First-principles data

## (031)-oriented CrMn2TeS2 surface (space group Ibam, No. 72)
r2SCAN results
surface energy: 0.5 J/m2